Calculated properties

According to r2SCAN+rVV10, near-interface Ge dangling bond (back bonds: 2 Ge, 1 O) in Al2O3 on Ge(001) (0.3 Å into the Ge from interface 2, the lower (001) face of Ge against Al2O3, total charge 0, reaction: Ge-H + HF → Ge-F + H2) (remark: one path at one site in one model; the reactants have a lower arrangement; not checked against measurements) has an energy of the initial state relative to the neutral passivated site alone and HF in the gas of -0.07 eV. At the ωB97M-V/SMD//B3LYP-D4 with no outer waters level, [Ta(C5H9NO2)(OH)5](aq) (octahedral, singlet, ligand bound by 1 carboxyl O, protonated at amine N; ligand, in any protonation state: L-prolinate) shows an intrinsic atomic orbital charge on Ta of 1.97 e, an intrinsic atomic orbital charge on the L-prolinate ligand of 0.31 e, a mean intrinsic atomic orbital charge per hydroxide ligand of -0.46 e and an intrinsic atomic orbital charge on the most positive H of 0.410 e. According to DD-r2SCAN, Se on O's site in bixbyite In2O3 (Ia-3) (net spin 1 μB at charge +3 and 0 μB at charge +2, in a metastable form at charge +3) (remark: it has rearranged away from the named sites; one charge is never the lowest (negative U); from an extrapolated curve; such barriers missed their lab check, and real ones can be far lower) has a classical capture barrier from the configuration-coordinate curves (electron capture at charge +3) of 0.87 eV. At the r2SCAN meta-GGA level, Sn on the Al site in ScAl (Pm-3m) (remark: not checked against measurements) shows a solution energy (against bulk Sn and bulk Al) of 0.07 eV. According to PW6B95-D3(BJ)//ωB97X-D3(BJ), the gas-phase reaction Hf(CH3O)(MeCp)2(CH3) + Si(O)(OSiH3)2 → Hf(OSi(OSiH3)2(cyclo[C(CH3)CHCHCHCH]))(CH3O)(MeCp)(CH3) (second reactant: a molecular model of a silanone, which is an Si=O; surface modeled: silica) (remark: not checked against measurements) has an activation enthalpy at 298 K (from separated reactants, singlet path) of 5.9 kJ/mol. According to r2SCAN meta-GGA, an O atom (bonded to 1 In and 3 Ga; 2.94 Å from the defect) at an O vacancy (charge 0; the missing O was bonded to 1 In and 2 Ga; nearest metals Ga at 1.8 Å, In at 1.8 Å, Ga at 2.6 Å, Ga at 3.3 Å and Ga at 3.3 Å) in amorphous In-Ga-Zn-O (In:Ga:Zn = 1:4:1) (remark: such values missed their lab check; a learned potential made the glass) has a quadrupole coupling C_Q of ¹⁷O of 3.51 MHz and a field-gradient asymmetry η of 0.39. According to ωB97M-V/SMD//B3LYP-D4, Si-O bond breaking by H3PO4(aq) in SiO2 modeled as a Si(OSiH3)F2-OSiH3 cluster (2 additional explicit water molecules, 1 M etchant, associative mechanism) (remark: this method missed its lab check; in ωB97M-V/SMD it lies below a neighboring minimum, so is no barrier from that side) has a Gibbs energy of the first transition state relative to the separated reactants (Si-O forms, 25 °C) of 23.9 kJ/mol and a Gibbs energy of the second transition state relative to the separated reactants (H transfer, 25 °C) of 51.6 kJ/mol. At the RPBE on PBEsol geometries level, Ta-site Ga impurity at the screw dislocation (b = 1/2⟨111⟩) in Ta (Im-3m) (b = 1/2⟨111⟩, ξ ∥ ⟨111⟩, defect repeated periodically every 8.5 Å along the line) (remark: the same calculation in r2SCAN missed its lab check) shows a binding energy to the dislocation (positive if they attract) of 0.33 eV. According to HISS, F on N's site with added H near the interface of Al2O3 on GaN(0001) (0.4 Å into the GaN from its (0001) gallium-face interface with Al2O3 (interface 1)) (remark: one site in one model; not checked against measurements) has a passivation reaction energy (negative if exothermic) exchanging atoms with H2 molecules (Fermi level at mid-gap of GaN) of 0.26 eV. According to LAK on r2SCAN geometries, rutile GeO2:Zr (P42/mnm) with Zr_Ge on 4.17% of Ge sites, 1.5×10²¹ cm⁻³ (periodically doped with neutral impurities, r2SCAN cell parameters from before doping, excluding SOC) (remark: not checked against measurements) has a mean energy of the lowest Zr d level in the conduction band (above the valence band edge) of 4.54 eV, a bottom of the lowest Zr d level in the conduction band (above the valence band edge) of 4.41 eV, a top of the lowest Zr d level in the conduction band (above the valence band edge) of 4.60 eV, a filling of the lowest Zr d level in the conduction band of 0.0 % and a share on Zr of the lowest Zr d level in the conduction band of 67 %. At the r2SCAN meta-GGA level, a defect pair of Si on the Y site and a native O interstitial in C-type Y2O3 (lowest-energy configuration for each charge state) (remark: not checked against measurements) shows a relaxation volume (charge +1, Fermi level at the valence band top) of -3.6 Å³, a relaxation volume (charge +1, Fermi level at the conduction band bottom) of 0.8 Å³, a slope of the formation energy with tensile biaxial strain in the (001) plane (charge +1, Fermi level at the valence band top, minimum over orientations) of 20 meV/%, a slope of the formation energy with tensile biaxial strain in the (001) plane (charge +1, Fermi level at the valence band top, maximum over orientations) of 48 meV/%, a slope of the formation energy with tensile strain under uniaxial stress along [110] (charge +1, Fermi level at the valence band top, minimum over orientations) of -32 meV/% and a slope of the formation energy with tensile strain under uniaxial stress along [110] (charge +1, Fermi level at the valence band top, maximum over orientations) of 57 meV/%. At the r2SCAN on HSE06 geometries level, a defect pair of Ga on the Hf site and Ti on the Hf site in ordered Hf0.5Zr0.5O2 (Pc) (polar orthorhombic phase, Hf and Zr in alternate (001) planes, charge 0, spin 1/2, about C1 symmetry, nucleus: Ga with 4 O at 1.90 to 1.97 Å, part of the defect, 2.81 Å from the atom with the most spin) (remark: a lower, rearranged state exists; the isotropic part lacks core polarization; in a test radical the isotropic part was over 25% off the all-electron value) shows an isotropic ⁶⁹Ga hyperfine coupling a of -9.74 MHz and an axial ⁶⁹Ga hyperfine coupling b (A∥ = a + 2b) of 0.35 MHz. At the r2SCAN meta-GGA level, a defect pair of Li on the Ga site and a vacant O site in monoclinic Ga2O3 (charge state 0, O site with 3 Ga neighbours at 1.84–1.94 Å and Ga site with 4 O neighbours at 1.84–1.87 Å) shows a Bader charge of O (mean over 2 atoms 2.1 Å from the defect's centre) of -1.33 e, a Bader charge of O (one atom 2.4 Å from the defect's centre) of -1.33 e, a Bader charge of Ga (mean over 4 atoms 3.0 Å from the defect's centre) of 1.92 e, a Bader charge of O (mean over 2 atoms 3.1 Å from the defect's centre) of -1.29 e, a Bader charge of O (one atom 3.6 Å from the defect's centre) of -1.30 e and a Bader charge of O (mean over 2 atoms 3.7 Å from the defect's centre) of -1.31 e. According to r2SCAN ΔSCF on r2SCAN+rVV10 geometries, an O atom (in H2IO3Si; bonded to 2 O) of the adsorbed product of the step O-SiH2I* + O3 → O-SiHI(OOOH)* (earlier: SiH2I2 binds at O-H and loses I as HI) on α-cristobalite SiO2(101) with 4.9 Q³ silanols/nm² (adsorbed at an areal density of 0.61/nm²) (remark: its lab check passed, but had no case like this; the product may have lower forms) has an initial-state part of the O 1s shift (relative to the substrate's own line) of 3.45 eV. According to r2SCAN molecular dynamics, the recoil ejection of SiBr from the surface of H/Si(111) (initially one H atop each surface Si) with 2.6 × 10¹⁴ cm⁻² of the H replaced by Br (recoil: 18.73 eV to whole SiBr, direction: outward normal, Si-Si bonds to surface: 3, depth of group's Si below highest atom: 2.25 Å, cell: 1.15 nm², temperature: 0 K, one trajectory) has a rise of the SiBr (at 73.88 fs) of 3.54 Å, a rise of the SiBr (at 86.32 fs) of 4.03 Å and a rise of the SiBr (at 99.38 fs) of 4.54 Å. At the r2SCAN+rVV10 level, a gain peak (mostly the O-H stretch of hydrogen-bonded OH bonded to three Mg) in the infrared difference spectrum (after less before, reacting groups only, field normal to the surface, 20 cm-1 line width) of the step O-H* + HfCl4 → O-HfCl3* + HCl on MgO(111) with a bridging OH density of 13.1 nm⁻² (cell area 0.9 nm²) (remark: such values missed their lab check in r2SCAN+rVV10; the product may have lower forms) shows a harmonic wavenumber of 3723 cm-1. According to harmonic transition-state theory on RPBE//rev-vdW-DF2, the reaction SiH3CH3* → CH3* + SiH3* on Ni/Si-terminated NiSi(111) precovered with 0.6 iPr-dad per nm² (1.54 nm² cell, iPr-dad: 1,4-diisopropyl-1,4-diazabutadiene) (remark: an adsorbed state may be short-lived; a lower path, on which other bonds change too, may exist; the reactant is unbound in this method, so this means little) has a log10 of the forward rate constant in s⁻¹ (200 °C) of -8.8, a log10 of the forward rate constant in s⁻¹ (300 °C) of -5.2 and a log10 of the forward rate constant in s⁻¹ (400 °C) of -2.8. According to r2SCAN+rVV10//rev-vdW-DF2, CH3 adsorbed on Mo(321) with an Cl precoverage of 7.2 nm⁻² (surface cell area 1.11 nm²) (remark: the same calculation in rev-vdW-DF2 missed its lab check on clean surfaces) has an adsorption energy (negative if bound) of -2.34 eV and a change in adsorption energy from the clean surface (positive if weaker) of 0.48 eV. At the PBEsol + Kubo-Greenwood level, C atoms randomly occupying interstitial sites in CoAl (Pm-3m) (2.8 for every 100 sites of the host lattice, starting from ferromagnetic order, stationary atoms, mean over transport directions) (remark: not checked against measurements) shows a residual resistivity of one spin channel alone (spin parallel to the starting moments) of 170 μΩ cm and a residual resistivity of one spin channel alone (spin antiparallel to the starting moments) of 170 μΩ cm. At the rev-vdW-DF2 level, the reaction Ir(EtCp)* → Ir(cyclo[C(CH2CH2)CHCHCHCH])* + H* on Ir(100) (remark: this method missed its lab check) shows an activation barrier from the adsorbed reactant of 0.62 eV. According to collision-limit rate theory on r2SCAN-D4//ωB97X-D3(BJ), the gas-phase ligand exchange between Ta(N(CH3)2)5 and Al(CH3)3 yielding Ta(N(CH3)2)4(CH3) and Al(N(CH3)2)(CH3)2 (remark: not checked against measurements; no saddle was found, and the real rate may be far lower) has a log10 of an upper bound on the rate constant in cm³ molecule⁻¹ s⁻¹ (100 °C, high-pressure limit) of -9.6, a log10 of an upper bound on the rate constant in cm³ molecule⁻¹ s⁻¹ (200 °C, high-pressure limit) of -9.5, a log10 of an upper bound on the rate constant in cm³ molecule⁻¹ s⁻¹ (300 °C, high-pressure limit) of -9.5 and a log10 of an upper bound on the rate constant in cm³ molecule⁻¹ s⁻¹ (400 °C, high-pressure limit) of -9.4. At the RPBE on rescaled r2SCAN geometries level, a free-standing wire, 0.49 nm across and running along [2-1-10], of Pt2Al3 (P-3m1) (modeled as a periodic Al3Pt2 cell of 5 atoms) (remark: this method missed its lab check on elements' work functions; partly reconstructed from the ideal cut) shows a work function of 3.97 eV. At the HSE06 hybrid DFT level, Ba on Hf's site next to Ba on Hf's site in monoclinic HfO2 (P21/c) (charge -1, spin 1/2, about C1 symmetry, nucleus: O with 1 O at 2.01 Å, 2 Hf at 2.01 to 2.32 Å and 2 Ba at 2.45 to 2.57 Å, part of the defect and with the most spin) (remark: this charge is never the stable one) shows a principal ¹⁷O hyperfine value (smallest in size) of 17.4 MHz, a principal ¹⁷O hyperfine value (middle in size) of 19.4 MHz, a principal ¹⁷O hyperfine value (largest in size) of -245 MHz and a core-polarization part of the isotropic ¹⁷O hyperfine coupling of 75.6 MHz. At the r2SCAN meta-GGA level, an O atom (bonded to 1 In, 1 Ga and 2 Zn; 1.61 Å from the defect) at interstitial H (charge +1; as a hydroxyl; nearest metals Zn at 2.3 Å, Zn at 2.4 Å, Ga at 2.4 Å, Ga at 2.5 Å and In at 3.0 Å) in amorphous In-Ga-Zn-O (In:Ga:Zn = 2:3:1) (remark: not checked against measurements; a learned potential made the glass; without the cell's charged background, about 0.2 eV higher per unit of positive charge; with the core hole its sign may differ) shows an initial-state O 1s binding-energy shift (relative to its element's mean in the defect-free film) of 0.17 eV and an initial-state O 1s binding-energy shift (relative to the same atom without the defect) of -0.02 eV. According to harmonic transition-state theory on rev-vdW-DF2, the reaction Al(C2H5)2(EtCp)* → Al(C2H5)(EtCp)* + C2H5* on Al-terminated NiAl(100) (remark: this method missed its lab check on barriers; an adsorbate's ring lies on the surface, and has nearly left its metal) has a log10 of the forward rate constant in s⁻¹ (200 °C) of 7.5, a log10 of the forward rate constant in s⁻¹ (300 °C) of 8.5, a log10 of the forward rate constant in s⁻¹ (400 °C) of 9.2 and a log10 of the backward rate constant in s⁻¹ (300 °C, per site at unit coverages) of 4.5. According to HSE06 hybrid DFT, Cu on Zr's site in monoclinic ZrO2 (P21/c) (remark: this charge state isn't settled) has a distance from the Cu atom to its nearest neighbour, O (charge +3) of 1.77 Å and a displacement of the Cu atom from the lattice site (charge +3) of 0.93 Å. According to optB86b-vdW, a 3-layer stack of H-MoTe2 in AbA CaC AcA stacking (sites lettered from the bottom, anions in capitals) (remark: not checked against measurements; sensitive to the choice of valence shells) has an interlayer binding energy (per interface) of 25.45 meV/Å². At the r2SCAN+rVV10//rev-vdW-DF2 level, the reaction CH2CH2NCH2* → C2H4* + CH2N* on Al-terminated Ni2Al3(10-11) (remark: not checked against measurements) shows a reaction energy (each species adsorbed separately) of -0.89 eV. According to ωB97X-D3(BJ), the gas-phase oxidative addition Rh(EtCp)(CO) + SiH2Cl2 → RhH(SiHCl2)(EtCp)(CO) has a reaction entropy at 298 K and 1 bar of -190.5 J/(mol K) and a zero-point contribution to the reaction enthalpy of 8.4 kJ/mol. According to HSE06 hybrid DFT, Mn on the Ge site in cristobalite-like GeSe2 (I-42d) (Δμi = 0 for all elements, relative to the elemental phases) (remark: a hybrid suits this metal reservoir poorly; not checked against measurements) has a formation energy with Fermi level in mid gap of -0.48 eV, a most stable charge with Fermi level in mid gap of -1 e, a formation energy with Fermi level at valence band top (charge 0) of 0.20 eV, a formation energy with Fermi level at valence band top (charge -1) of 0.75 eV and a formation energy with Fermi level at valence band top (charge -2) of 2.06 eV. At the RPBE//rev-vdW-DF2 level, the reaction Rh(acac)(CO)2* → Rh(CH3C(O)CHC(CH2)O)(CO)2* + H* on Rh(211) precovered with 7.9 O per nm² (1.78 nm² cell, acac: acetylacetonate) (remark: the layer rearranges into a higher form than its reference, and a lower one may exist) shows an energy of the transition state relative to the gas-phase reactant of 2.04 eV. According to HSE06 ΔSCF, an O atom (bonded to 1 Si at 1.70 Å and 2 Al at 1.85 to 1.94 Å; 4.7 Å from the defect's centre; 0.8 Å into the amorphous Al2O3 from the interface) at an O vacancy (charge +2; 2.6 Å into the amorphous Al2O3 from the interface) in a stack of amorphous Al2O3 on an amorphous SiO2 substrate (remark: atoms' shifts narrowly missed their lab check; one small model of the interface) has a core-level O 1s binding-energy shift (relative to the same atom without the defect) of 2.85 eV.